formula & space group & system & theory & surface energy per unit area [J m⁻²] \\
\hline
tetragonal Cd2SSe (110) & P4/mmm & t_film = 11.0 Å & PET-OMAD-S (machine-learned potential) & 0.28 \\